Simulation summary

β-lead(IV) oxide, uniaxially strained by -1.5% along [100]
functional: SOGGA
remark: doubtful: the cells may differ in a second way, such as a distortion that only some of them made, so their differences needn't come from the stated change
energy relative to the unstrained cell: 0.139 meV/atom
uniaxial stress, positive in tension: -0.544 GPa

Si2SnGe [Cc], +2% uniaxial strain along [001]
functional: MS-PBEl
energy relative to the unstrained cell: 3.850 meV/atom
uniaxial stress, positive in tension: 2.690 GPa

trirutile-type MgBi2O6, uniaxially strained by +1% along [001]
functional: N12
energy relative to the unstrained cell: 0.817 meV/atom
uniaxial stress, positive in tension: 2.090 GPa

PtPd2 [Cmcm], uniaxially strained by -4.5% along [001]
functional: EAM (force field)
energy relative to the unstrained cell: 10.44 meV/atom
uniaxial stress, positive in tension: -4.609 GPa